Computed values

PET-MAD-S 1.6 (machine-learned potential) gives Cd2Sn2AsSb3 (space group C2) an energy of formation of -0.11 eV per atom. HSE06 gives chalcopyrite SnZnSb2 an energy of formation of -0.12 eV per atom. PBEsol predicts that Ni4CuPt3 (space group Pmm2, No. 25) has an energy of formation of -0.03 eV per atom. OFR2 gives Al6N2P3Sb (space group Pm, No. 6) (remark: doubtful: it includes the strain energy of another functional's geometry) an energy of formation of -0.61 eV per atom. r2SCAN+SOC predicts that CuMgBa6 (space group I4/mmm, No. 139) has an energy of formation of 0.05 eV per atom. r2SCAN+rVV10 predicts that Cs3SO4F (space group P-43m, No. 215) has an energy of formation of -2.28 eV per atom. HSE06 gives HfCdO3 (space group R-3, No. 148) (remark: doubtful: it includes the strain energy of another functional's geometry) an energy of formation of -2.67 eV per atom. optB88-vdW predicts that ZnPbTe2 (space group R3m, No. 160) (remark: doubtful: it includes the strain energy of another functional's geometry) has an energy of formation of -0.23 eV per atom. PBEsol gives Y2HoO4I (space group P4/mmm, No. 123) an energy of formation of -3.24 eV per atom. SevenNet-l3i5 (machine-learned potential) gives Ca2Ti2O5 (space group P4/mmm) an energy of formation of -2.89 eV per atom. r2SCAN gives Gd3Te2F4 (space group I4/mmm) an energy of formation of -3.10 eV per atom. BEEF-vdW gives PdHgIn4 (space group Imma) (remark: doubtful: it includes the strain energy of another functional's geometry) an energy of formation of -0.08 eV per atom. r2SCAN predicts that CuCoPt4Ru2 (space group C222, No. 21) (remark: doubtful: it includes the strain energy of another functional's geometry) has an energy of formation of 0.03 eV per atom. HSE06 gives FeSr2AsO6 (space group I4/m, No. 87) (ferromagnetically ordered) (remark: doubtful: it includes the strain energy of another functional's geometry) an energy of formation of -2.22 eV per atom. PBEsol gives Bi2ZnO6 (space group Pnnm, No. 58) an energy of formation of -0.98 eV per atom. PBEsol predicts that ScPt5As (space group P4/mmm) has an energy of formation of -0.76 eV per atom.